formula	symmetry	system	method	remark	result
single S atom on free-standing 1L h-BN with a 5-7-7-5 Stone–Wales defect	-	the relaxed defect's two sides differ, and one is called the upper, at its deepest site	r2SCAN+rVV10	bonds of the sheet break open; new bonds form within the sheet; the atom heals the defect	z coordinate above the sheet's mid-plane -1.98 Å; AIM atomic charge q(S) -0.25 e; local magnetic moment of S (PAW sphere) 0.00 Bohr magnetons; nearest-neighbor distance from guest S to sheet N 1.88 Å; largest shift in position of a sheet atom 1.06 Å; net spin moment 0.00 Bohr magnetons
Σ7(321)[$\bar{1}$11] symmetric tilt GB of CsCl-type NiAl with W replacing Al	-	solute concentration per unit boundary area: 1.09 nm⁻²	LAK + Landauer transport	the same calculation in r2SCAN missed its lab check on pure metals' clean boundaries; may not be converged	excess specific resistance relative to the clean boundary 0.287 fΩ m²; area-specific resistance 1.08 fΩ m²; electron reflection coefficient R (mean) 52.9 %; Landauer conductance per unit cross-sectional area 0.4912 ×10¹⁵ S/m²
clean Ge(100)-p(2×2) with buckled dimers	-	band of the umbrella of CH3 bonded to Si (3 modes per cell) at the reacting site after the step SiMe3(NMe2) → SiMe3* + NMe2*, A$_{cell}$ = 1.3 nm²	r2SCAN+rVV10	not checked against measurements; the product may have lower forms	out-of-plane IR intensity per cell 6.5 km/mol
polar Pca2₁ Hf$_{0.5}$Zr$_{0.5}$O$_{2}$ with cation-site fractions of 9.38% Y and 9.38% V	-	stress-free, single Hf$_{13}$Zr$_{13}$Y$_{3}$V$_{3}$O$_{64}$ special quasirandom structure, collective polarization reversal through the Pbcm intermediate with oxygen crossing the cation planes	LDA	not checked against measurements; the polar phase is strongly distorted	ferroelectric switching barrier 95.4 meV per formula unit; energy difference between the reversed and initial states at fixed dopant positions 12.6 meV per formula unit; half of the polarisation reversal 2P_s along the c-axis 77.1 μC/cm2
the reaction SiH3SiH2* → SiH3* + SiH2* on Si-terminated Mo3Si(110) precovered with 14.8 Si per nm²	-	1.35 nm² cell	RPBE//rev-vdW-DF2	the surface itself rearranges; an adsorbed state may be short-lived; the layer has a lower arrangement that the search missed	reverse reaction barrier with respect to separately adsorbed products 1.45 eV
cubic nickel	Fm$\bar{3}$m	suspended (110)-oriented film, 0.73 nm in thickness,, number of atomic layers N = 6	PBEsol	-	N(E$_{F}$) 1.76 states/(eV atom)
transition state of the gas-phase silylation Ir(EtCp)(CO)2 + SiH4 → Ir(SiH3)(CO)2 + EtCpH	-	singlet path, step 1 of 2; EtCpH: 1-ethylcyclopentadiene	ωB97X-D3(BJ)	-	interatomic distance R(Ir-C) for the bond cleaved during the reaction 2.13 Å; Ir–C Mayer BO (bond cleaved in the reaction) 1.67; interatomic distance R(H-Si) for the bond cleaved during the reaction 1.55 Å; H–Si Mayer BO (bond cleaved in the reaction) 0.77; Ir–Si distance (bond formed in the reaction) 2.78 Å; Mayer bond order of the Ir–Si bond formed in the reaction 0.25
zincblende BeO with 4.17% Mg cation substitution	-	unstressed, disorder represented by a single Be$_{46}$Mg$_{2}$O$_{48}$ quasirandom cell	PBEsol	not checked against measurements	unit-cell dimension a 3.831 Å
InAl3As4	P-43m	interstitial Pd, an ordered alloy, with the pure elements as reservoirs	r2SCAN with HSE06 band edges	a lower state may be missing; not checked against measurements	formation energy with the Fermi level at midgap 0.82 eV; favored charge state for the Fermi level at the gap center 0.00 e
bare cubic TaN(100), distorted	-	surface Ta atom (bonded to 5 N, and to F of the adsorbate; 0.6 Å below the adsorbate-free surface's top heavy atom; one of 3 alike) beside intact adsorbed WF6, coverage 0.65 per nm²	r2SCAN+rVV10	the thin slab distorts; the surface is metastable, as it has a lower form; a lower magnetic state wasn't used; a bond of the surface opens	smallest bond length d(Ta–N) 2.17 Å; max. Ta-N bond distance 2.32 Å; substrate–adsorbate bond distance d(Ta–F) 2.13 Å
ligand-exchange pathway from WOF$_{4}$ + Ga(CH$_{3}$)$_{3}$ to WO(CH$_{3}$)F$_{3}$ + Ga(CH$_{3}$)$_{2}$F in the gas phase	-	-	ωB97M-V//ωB97X-D3(BJ)	-	Eckart tunneling correction factor for the highest transition state at 100 °C 1; Eckart tunneling correction factor for the highest transition state at 200 °C 1; Eckart tunneling correction factor for the highest transition state at 300 °C 1; Eckart tunneling correction factor for the highest transition state at 400 °C 1
the Σ59 (7-13)[11-2] symmetric tilt grain boundary in rock-salt HfN	-	-	PBEsol + SOC + Landauer transport	the same calculation in r2SCAN missed its lab check on pure metals' clean boundaries	area-specific resistance 1.65 fΩ m²; electron reflection coefficient R (mean) 64.3 %; Landauer conductance per unit cross-sectional area 0.3903 ×10¹⁵ S/m²
D022 Al3Ti(112) / 7 atomic planes of N-terminated rock-salt TiN(111) / D022 Al3Ti(112) junction	-	layers given from bottom to top, coincidence supercell of 3:10:3 surface cells, strain ≤ 2.9%, close-packed directions rotated by 28° then 28° from one crystal to the next, both leads in the same orientation	RPBE	the same calculation in r2SCAN missed its lab check; an idealized interface; a lower structure may exist	W$_{a}$, TiN/overlying Al$_{3}$Ti interface 2.79 J m⁻²
bare W(110)	-	surface W atom (bonded to 10 W, and to 2 C of the adsorbate; level with the adsorbate-free surface's top heavy atom; one of 2 alike) beside intact adsorbed RuCp2, coverage 0.88 per nm²	r2SCAN on r2SCAN+rVV10 geometries	partly dissociated, with a bond stretched by over 18%	initial-state Bader charge of W (no core hole) 0.27 e; Bader charge of W with the core hole (hole charge included) -0.33 e; CLS_max − CLS_min for W 4f7/2 over like atoms (initial state) 0.29 eV
CuInP$_{2}$S$_{6}$-type monolayer of CuSbP$_{2}$S$_{6}$	-	dipole-up state, relaxation started from a polar geometry	r2SCAN	the same calculation in r2SCAN+rVV10 missed its lab check	z of the mobile cation relative to the layer's middle 1.393 Å
non-crystalline HfO$_{2}$ layer over a non-crystalline InGa$_{3}$Zn$_{2}$O$_{8}$ underlayer	-	O atom (bonded to 3 Hf at 2.01 to 2.17 Å; 3.9 Å from the defect's centre; 3.0 Å into the amorphous HfO2 from the interface) at an O vacancy with added 2 F (charge 0; 0.3 Å into the amorphous HfO2 from the interface) in a stack	HSE06	one small model of the interface	IAO atomic charge of oxygen in the electronic ground state -0.77 e
monoclinic hafnium oxide	P2$_{1}$/c	Sn–S defect pair ($\mathrm{Sn_{Hf}}$–$\mathrm{S_{O}}$), charge +1, spin 1/2, on the O site with 3 Hf at a mean 2.08 Å, about C1 symmetry, nucleus: Hf with 7 O at 2.05 to 2.31 Å and 1 S at 2.88 Å, 2.88 Å from the atom with the most spin	r2SCAN on HSE06 geometries	this charge is never the stable one; the isotropic part lacks core polarization	¹⁷⁷Hf Fermi contact hyperfine interaction -11.5 MHz; dipolar ¹⁷⁷Hf hyperfine coupling constant T (A∥ = a$_{iso}$ + 2T) 0.35 MHz
a-Ga-Zn-O (cation ratio Ga:Zn = 1:2)	-	O atom (bonded to 4 Zn; 3.20 Å from the defect) at interstitial H (charge +1; as a hydroxyl; nearest metals Ga at 2.5 Å, Zn at 2.5 Å, Zn at 2.8 Å, Ga at 3.0 Å and Zn at 3.3 Å)	LAK on r2SCAN geometries	such values missed their lab check; a learned potential made the glass; includes a lasting rearrangement of the glass	¹⁷O quadrupole coupling C_Q (eQV_zz/h) -2.02 MHz
aqueous cleavage of the Si-N bond of SiCl(OH)2-NHSiH3 (a cluster model of nitride with leftover Cl) by F⁻	-	3 additional explicit water molecules, 1 M etchant, associative mechanism	ωB97M-V/SMD//B3LYP-D4	this method missed its lab check; the change with temperature is unreliable; ωB97M-V's Si-N barriers are far below those from measured etch rates	log10 of the reaction rate per bond in 1/s from the Eyring equation at 80 °C with 1 M etchant 1.0
solid Ho(C5H4SiMe3)3 (C5H4SiMe3 has SMILES C[Si](C)(C)c1cc[cH-]c1)	-	molecular crystal, space group Pbca, Z = 8	r2SCAN-D4//rev-vdW-DF2	the same calculation in rev-vdW-DF2 missed its lab check on differences between like compounds	static sublimation energy without vibrational contributions 132.5 kJ/mol; sublimation enthalpy at 298 K, estimated as the static lattice energy magnitude minus 2RT 127.5 kJ/mol; dispersion component (D4) of the static energy of sublimation 96.7 kJ/mol
supported Sb2 cluster on low-cristobalite SiO$_{2}$(101) covered with OSiMe3 at 2.4 groups/nm² and OH at 2.4 groups/nm²	-	most stable structure located, not reacted with the substrate	PBEsol	the same calculation in r2SCAN+rVV10 missed its lab check; an atom lies within the surface; may include a change of the surface itself; includes the cost of raising sunken adatoms to the surface	E$_{b}$/n relative to isolated adatoms (positive = attractive) 1.77 eV; detachment energy of one atom to an isolated adatom 3.54 eV
a-In-Zn-O (cation ratio In:Zn = 5:1)	-	In atom (bonded to 6 O at 2.12 to 2.25 Å), defect-free, melt-quenched sample 4	r2SCAN	such values missed their lab check, which had only other elements; a learned potential made the glass	¹¹⁵In nuclear quadrupole coupling constant (C_Q) 150 MHz; EFG asymmetry parameter η 0.69
aqueous Si-N bond scission in Si(NH$_{2}$)$_{2}$(OH)-N(SiH$_{3}$)$_{2}$ (a cluster representing silicon nitride) by H$_{3}$PO$_{4}$ in the presence of H$_{3}$O⁺	-	reactants plus 3 explicit H2O, preformed etchant complex conc. 1 M, associative mechanism	LC-ωPBE-D3(BJ)/SMD//B3LYP-D4	this method missed its lab check; the change with temperature is unreliable; probably overstates the barrier, as another protonated group would leave first; ωB97M-V's Si-N barriers are far below those from measured etch rates	log10 of the Eyring rate constant per bond (s⁻¹) at 80 °C and 1 M preassociated etchant 8.2; log10 of the Eyring rate constant per bond (s⁻¹) at 160 °C and 1 M preassociated etchant 9.0
reaction Si3H8* → SiH3SiH2* + SiH3* on Si-terminated IrSi(011) (axes b < a < c) precovered with 4.4 PF3 per nm²	-	lateral cell area: 1.57 nm²	RPBE//rev-vdW-DF2	the surface itself rearranges; a bond is so stretched that an adsorbate may be little more than its pieces; an adsorbed state may be short-lived; further bonds break past the saddle	reverse reaction barrier with respect to separately adsorbed products 1.82 eV
aqueous deprotonation reaction [Mg(C$_{4}$H$_{5}$O$_{6}$)(H$_{2}$O)$_{5}$]⁺ → [Mg(C$_{4}$H$_{4}$O$_{6}$)(H$_{2}$O)$_{5}$] + H⁺	-	ligand, in any protonation state: L-tartrate	LC-ωPBE-D3(BJ)/SMD//B3LYP-D4 with no outer waters and a literature proton hydration energy	the same calculation in ωB97M-V/SMD missed its lab check; the method's mean absolute error on like measurements is 4.1 log units	ionisation constant pKa at 25 °C 2.7
reaction Rh(MeCp)(chd)* → Rh(MeCp)* + chd* on Rh(211)	-	chd: 1,3-cyclohexadiene	optB88-vdW//rev-vdW-DF2	the same calculation in rev-vdW-DF2 missed its lab check; an adsorbate's ring lies on the surface, and has nearly left its metal; DFT didn't follow the whole path	activation energy from the adsorbed reactant 0.06 eV
antipolar orthorhombic Pbca HfO$_{2}$ with cation fractions of 3.12% magnesium and 6.25% niobium	-	unstressed, disorder represented by a single Hf$_{29}$Nb$_{2}$MgO$_{64}$ quasirandom cell	HSE06 on r2SCAN+rVV10 geometries	not checked against measurements	relative energy with respect to the ferroelectric Pca2_1 phase -11.9 meV per formula unit
a shorted capacitor of wurtzite Al0.67Sc0.33N (0001) between Nb(111) electrodes	-	8 cation planes thick, ordered alloy with zigzag chains of the rarer cation, bcc Nb strained to fit the film, abrupt single-domain model	r2SCAN+rVV10	not checked against measurements	mean out-of-plane polar cation–anion displacement δ$_{z}$ in the bulk crystal 0.50 Å
cubic ordered ZnSe$_{0.25}$S$_{0.75}$	P$\bar{4}$3m	Ti at the Zn position ($\mathrm{Ti_{Zn}}$), alloy with ordered site occupancies	G₀W₀@r2SCAN + r2SCAN relaxation energies	less sure for a partly filled d or f shell; the host's gap may be too narrow; not converged with the cell's size; not checked against measurements	charge-state transition level (+/2+) referenced to the VBM 1.16 eV
wurtzite GaN	P63mc	P on N's site next to interstitial F, net spin 1 μB at charge 0 and 0 μB at charge -1	r2SCAN	one charge is never the lowest (negative U); such energies were too low in their lab check	E$_{em}$^vert (e⁻ capture, initial q = 0) 0.83 eV; vertical optical transition energy for hole ionization at q = 0 1.53 eV
alpha-alumina	-	La–La defect pair ($\mathrm{La_{Al}}$–$\mathrm{La_{Al}}$), charge +1, spin 1/2, about C1 symmetry, nucleus: Al with 6 O at 1.81 to 1.97 Å, 1.97 Å from the atom with the most spin	r2SCAN on HSE06 geometries	the sign means little, as η is near 1	aluminum-27 nuclear quadrupole coupling eQV_zz/h -5.38 MHz
amorphous In-Ga-Zn oxide (In:Ga:Zn = 3:2:1)	-	O atom (bonded to 2 In, 1 Ga and 1 Zn; 3.35 Å from the defect) at interstitial H (charge +1; as a hydroxyl; nearest metals In at 2.4 Å, In at 2.6 Å, Ga at 3.0 Å, In at 3.1 Å and In at 3.3 Å)	r2SCAN	not checked against measurements; a learned potential made the glass; without the cell's charged background, about 0.2 eV higher per unit of positive charge; with the core hole its sign may differ	initial-state O 1s core-level binding energy shift relative to the O average in the defect-free film 0.14 eV; O 1s binding energy shift without final-state effects, relative to the same atom in the absence of the defect 0.02 eV